DFT results

Compound & Space group & System & Theory & Remark & Result \\
\hline
Gd$_2$UO$_5$ & R$\bar{3}$m, No. 166 & - & DFT-r2SCAN & - & computed least direct gap 0.54 eV \\
Cs$_2$MnTeO$_6$ & P$\bar{6}$m2, No. 187 & bands: r2scan & DFT-r2SCAN & - & width W of the frontier d bands 1.46 eV; strongest hopping in the frontier d bands 0.694 eV; spread of the frontier d orbitals' levels 0.12 eV \\
TcRhGeAs & Pmc21 & - & DFT-PBEsol & - & energy of formation -0.36 eV per atom \\
TiRu$_2$Zn & Fm$\bar{3}$m, No. 225 & - & DFT-r2SCAN & - & density 9.45 g/cm³; energy above competing phases 101 meV/atom; cohesive energy 5.06 eV/atom; states at Fermi level 1.35 per eV per atom \\
KGdGeTe$_4$ & P2$_1$, No. 4 & - & DFT-r2SCAN & the magnetic order is undecided & largest atomic moment 7.05 μB; magnetisation 0.00 T; lead of parallel spins over the best other order 0.0 meV per magnetic atom \\
ordered PbGe$_{0.5}$Si$_{0.5}$O$_3$ & R3, No. 146 & - & r²SCAN+rVV10 & - & energy of formation -2.00 eV per atom \\
RbCd$_2$Zn$_2$Sb$_3$ & R$\bar{3}$m, No. 166 & - & DFT-HSE06 & - & computed band gap 0.49 eV \\
Be$_7$BP$_3$ & Amm2, No. 38 & - & r²SCAN+rVV10 & - & volume 11.0 Å³ per atom \\
Mg$_2$Ni$_3$Ga & P$\bar{3}$m1, No. 164 & treated as non-magnetic & DFT-r2SCAN & - & energy of formation -0.23 eV per atom \\
Fr$_{2}$IBr$_{5}$ & #11 & - & r²SCAN+rVV10 & - & density 4.97 g/cm³; energy above competing phases 7 meV/atom \\
TlAcS$_4$ & P4/nbm, No. 125 & - & DFT-r2SCAN & - & volume 26.9 Å³ per atom \\
bismuth bromide & P6$_3$/mmc, No. 194 & - & DFT-HSE06 & - & computed band gap 3.65 eV \\